Computed values

When rhombohedral sodium ruthenium oxide (NaRuO3) (R-3c, no. 167) is calculated with PBEsol+DMFT, the highest long-lived on-site d-electron moment in the paramagnetic (PM) phase is 1.025 Bohr magnetons, the largest instantaneous d-shell magnetic moment is 1.912 Bohr magnetons and the quasiparticle mass renormalisation is 2.148.
When hexagonal lutetium cobalt boride (LuCo3B2) (P6/mmm, no. 191) is calculated with PBEsol+DMFT, the highest long-lived on-site d-electron moment in the paramagnetic (PM) phase is 0.129 Bohr magnetons, the largest instantaneous d-shell magnetic moment is 1.415 Bohr magnetons and the quasiparticle mass renormalisation is 1.303.
When CuAl2-type FeGe2 (+0.8% biaxial strain in the (110) plane) is calculated with PBEsol+DMFT, the highest long-lived on-site d-electron moment in the paramagnetic (PM) phase is 0.960 Bohr magnetons, the largest instantaneous d-shell magnetic moment is 1.915 Bohr magnetons and the quasiparticle mass renormalisation is 2.642.
We ran PBEsol+DMFT on monoclinic SrRu2S4O2 (C2, no. 5) (-1% biaxial strain in the (001) plane) and found that its highest long-lived on-site d-electron moment in the paramagnetic (PM) phase is 0.257 Bohr magnetons, its largest instantaneous d-shell magnetic moment is 1.655 Bohr magnetons and its quasiparticle mass renormalisation is 1.205.
When tetragonal Hf-Pd-Al compound HfPd2Al (P4/mmm, no. 123) is calculated with PBEsol+DMFT, the highest long-lived on-site d-electron moment in the paramagnetic (PM) phase is 0.016 Bohr magnetons, the largest instantaneous d-shell magnetic moment is 0.738 Bohr magnetons and the quasiparticle mass renormalisation is 1.008.
When BaCaV2Ni2Sb4 (C222) is calculated with PBEsol+DMFT, the highest long-lived on-site d-electron moment in the paramagnetic (PM) phase is 1.694 Bohr magnetons, the largest instantaneous d-shell magnetic moment is 2.530 Bohr magnetons and the quasiparticle mass renormalisation is 3.028.
When monoclinic CuSnSeS2 (C2/m, no. 12) is calculated with PBEsol+DMFT, the highest long-lived on-site d-electron moment in the paramagnetic (PM) phase is 0.047 Bohr magnetons, the largest instantaneous d-shell magnetic moment is 0.465 Bohr magnetons and the quasiparticle mass renormalisation is 1.021.
We ran PBEsol+DMFT on tetragonal nickel aluminum silicide (NiAl4Si) (P4/mmm, no. 123) (on the lattice of PtAl4Si) and found that its highest long-lived on-site d-electron moment in the paramagnetic (PM) phase is 0.036 Bohr magnetons, its largest instantaneous d-shell magnetic moment is 0.970 Bohr magnetons and its quasiparticle mass renormalisation is 1.030.